DFT results

crystal  symmetry  method  remark  average electron effective mass [m₀]
BaSrPb2Br8  P-1, triclinic  LDA  doubtful  0.53
Ca2AlBiO6  I4/m, tetragonal  SCAN  -  0.41
ZrPtO4  I41md  PBEsol  -  1.14
Pb2Ge2SeSTe2  Pm, monoclinic  PBEsol  -  0.21